Simulation summary

Ti₃ZrMg₄O₁₂ (space group P1̄, #2) by TPSSh -> calculated electronic band gap 3.36 eV
Pt₃Hf₂S₇Se₃ (space group Cm, #8), sheet, 2-layer-thick film by HSE06+D3(BJ) -> calculated electronic band gap 1.40 eV